Simulation summary

1. Au (Fm-3m, #225), free-standing 0.47 nm diameter [100] nanowire, 4 atoms in one repeat length: RPBE on rescaled r2SCAN geometries (remark: not checked against measurements) formation energy per atom relative to the parent bulk crystal at 0 K 0.903 eV per atom, energy relative to bulk, normalised to the nominal surface area (T = 0 K) 0.93 J m⁻²
2. bare Si(100), with buckled dimers (p(2×2)), F atom (in F3S; bonded to S; F-S 1.61 Å) of reacted SF6 (split into F3S (on Si) and 3 × F (on Si)), coverage 0.85 per nm²: PBEsol ΔSCF on r2SCAN+rVV10 geometries (remark: not checked against measurements; other products may be lower; less sure, as electrons probably drifted into a level that the hole pulls down) F 1s XPS chemical shift referenced to the F atom bonded to S in the free SF6 molecule -3.65 eV
3. the aqueous cleavage of the Al-O bond of Al(OH)2(H2O)-OSi(OH)3 (a cluster model of a silicate of Al) by H2PO4⁻, 3 further explicit waters, etchant at 1 mol/L, a path on which the metal first binds the new group: PBE0-D3(BJ)/SMD//B3LYP-D4 (remark: this method missed its lab check; the metal has fewer neighbors than in many solids, so may react far more easily than its film; the metal may hold too few waters; ωB97M-V's barriers on metals are below measured ones; forms with a further bridge, which can be much lower, were left out) Gibbs free energy barrier at 25 °C (largest rise from the reactants or any preceding minimum) 48.0 kJ/mol, base-10 logarithm of the per-bond Eyring rate in s⁻¹ at 25 °C and an etchant concentration of 1 mol L⁻¹ 4.4
4. polar orthorhombic (Pca21) Hf0.5Zr0.5O2 with Mg on 3.12% of the cation sites and compensating vacancies on 1.56% of the O sites, (001) film at 0% biaxial strain, one quasi-random Zr16Hf15MgO63 cell, uniform polarization reversal with the polar and spacer layers swapping roles: r2SCAN+rVV10 average anion displacement relative to the cations 0.547 Å, mean effective charge of an anion over its switching displacement -1.96 e
5. OH-terminated amorphous SiO2 (4.1 OH nm⁻²), reaction O-H* + SiH3(NSi2H6) → O-SiH3* + disilazane, 1.45 nm² supercell: r2SCAN+rVV10 (remark: not checked against measurements; one patch of a glass that a learned potential made; the slab has a lower form) reaction energy to the adsorbed products, relative to the separated reactants -1.02 eV, energy of the separated products relative to the separated reactants -0.46 eV, desorption energy of the gaseous by-product 0.57 eV
6. surface reaction NO(ads) → N(ads) + O(ads) on Al/Rh-terminated RhAl(110): harmonic transition-state theory on RPBE//rev-vdW-DF2 log10(kf/s⁻¹) at 200 °C 4.5, log10(kf/s⁻¹) at 300 °C 5.8, log10(kf/s⁻¹) at 400 °C 6.8, log10 of the reverse rate coefficient in s⁻¹ per surface site at 300 °C, for unit coverages of the reacting species -8.4
7. Ru3Sn7 (Im-3m), r2SCAN structure: DFT-HSE06 average Fermi velocity 5.03 ×10⁵ m/s
8. ZrSiO4 (I41/amd), Sc on Zr's site: DD-RSH-CAM d_min(Sc–O), q = +1 2.03 Å, off-center distance of the Sc dopant, charge state +1 0.26 Å, d_min(Sc–O), q = -1 2.16 Å, off-center distance of the Sc dopant, charge state -1 0.00 Å